Simulation summary

crystal & system & method & remark & shortest Nb-Nb distance within the cluster [Å] & shortest distance to a surface O atom [Å] & net Bader charge on the cluster [e] & net Hirshfeld spin moment on the cluster [μB] & adhesion energy against the free cluster frozen in this shape (positive if bound) [eV] \\
\hline
4-atom niobium nucleus on α-cristobalite SiO$_{2}$(101) bearing 4.9 single (non-geminal) silanols per nm² & lowest in energy among the flat-lying isomers & r2SCAN+rVV10 & may include a change of the surface itself; a lower structure may have been missed; the program warned about an electronic state & 2.26 & 2.17 & 1.05 & 1.9 & 2.82 \\